First-principles data

Task: estimate the r2SCAN result for an O atom (neighbours Ga at 1.86 Å (which has 4 O), Zn at 1.99 Å (4 O), In at 2.14 Å (6 O); 2.71 Å from the defect) at an O vacancy (charge 0; the missing O was bonded to 3 In and 1 Zn; nearest metals In at 1.5 Å, In at 2.0 Å, In at 2.4 Å, Zn at 2.5 Å and Zn at 3.1 Å) in am-InGaZnO₄ (remark: such values missed their lab check; a learned potential made the glass).
Answer: ¹⁷O quadrupolar coupling constant C_Q 3.66 MHz and quadrupole asymmetry parameter η 0.59